Compound	Space group	Theory	Remark	Result
InₓGa₁₋ₓAs (x = 0.6875)–In₀.₇₅Ga₀.₂₅As₀.₅P₀.₅ heterointerface, strained to In₀.₇₅Al₀.₂₅As (001)	-	HSE06 + SOC	-	electron barrier from the first layer into the second 0.231 eV; hole barrier from the first layer into the second 0.150 eV; theoretical first layer's gap 0.405 eV; theoretical second layer's gap 0.786 eV
CdTe(111)A (F4̄3m) on TeO₂(100) (P4₁2₁2), fit 3	-	r²SCAN+rVV10 with HSE06 band edges	-	valence offset (film less substrate) 1.79 eV; conduction offset (film less substrate) -1.04 eV
Li₂Te(110) (Fm3̄m) on BaS(100) (Fm3̄m), fit 2	-	r²SCAN+rVV10 with HSE06 band edges	-	valence offset (film less substrate) 0.372 eV; conduction offset (film less substrate) 0.226 eV
F-43m CuI(110) on I4/mcm SrS2(112)	-	r²SCAN+rVV10 with HSE06 band edges	-	valence offset (film less substrate) 0.0323 eV; conduction offset (film less substrate) 0.212 eV
Ta4NiP	I422	DFT-r2SCAN	-	density 14.62 g/cm³; energy above competing phases 9 meV/atom; cohesive energy 7.27 eV/atom; states at Fermi level 0.50 per eV per atom
Au(100) (Fm3̄m) grown on IrP₃(100) (Im3̄)	-	r²SCAN+rVV10	this method failed a lab check: work of separation	work of separation 1.77 J/m²
SnO₂(100) (P4₂/mnm) on ZnF₂(100) (P4₂/mnm), fit 2	-	r²SCAN+rVV10 with HSE06 band edges	-	valence offset (film less substrate) 1.23 eV; conduction offset (film less substrate) -2.07 eV
AlN(101̄0) (P6₃mc) grown on HfO₂(100) (Pca2₁)	-	r²SCAN+rVV10	-	work of separation 2.35 J/m²; shortest distance across 1.79 Å; interface dipole -0.596 eV